DFT results

| compound | method | remark | result |
|---|---|---|---|
| CoH(PF2)(PF3)* dissociation into CoH(PF3)* and PF2* on the Al/Co-terminated CoAl(110) surface | optB88-vdW//rev-vdW-DF2 | the same calculation in rev-vdW-DF2 missed its lab check | energy barrier for the surface reaction from the adsorbed initial state 0.76 eV |
| PO(a) → O(a) + P(a) dissociation step on the Rh(111) facet | RPBE//rev-vdW-DF2 | - | energy barrier for the surface reaction from the adsorbed initial state 1.62 eV |
| elementary step CH3F* + * → CH3* + F* on Mo(110) | r2SCAN+rVV10//rev-vdW-DF2 | the same calculation in rev-vdW-DF2 missed its lab check | energy barrier for the surface reaction from the adsorbed initial state 0.73 eV; TS energy vs. gas-phase reactant 0.27 eV |
| reaction SiCl* → Cl* + Si* on Si-terminated CoSi2(111) | r2SCAN+rVV10//rev-vdW-DF2 | the same calculation in rev-vdW-DF2 missed its lab check | energy barrier for the surface reaction from the adsorbed initial state 0.96 eV |